Task: estimate the r²SCAN result for BaRh2P2 (I4/mmm).
Answer: colour CIELAB (L*) 66, colour CIELAB (a*) 2, colour CIELAB (b*) 1 and colour CIELAB (C*) 2